bare Pt(111) surface, surface Pt atom (bonded to 9 Pt, and to Zn of the adsorbate; level with the adsorbate-free surface's top heavy atom; one of 3 alike) beside the adsorbed product of the step ZnEt* → Zn* + Et* (earlier: ZnEt2 dissociates at its bond to Et), coverage 0.94 per nm²
functional: r2SCAN ΔSCF on r2SCAN+rVV10 geometries
remark: its lab check passed, but had no case like this; the program warned about the relaxation's electronic state; the product may have lower forms
core-level Pt 4f7/2 binding energy (from the Fermi level, calibrated to one measured line): 70.95 eV
core-level Pt 4f7/2 binding-energy shift (relative to the substrate's own line): -0.11 eV
initial-state part of the Pt 4f7/2 shift (relative to the substrate's own line): -0.36 eV
final-state (screening) part of the Pt 4f7/2 shift (relative to the substrate's own line): 0.25 eV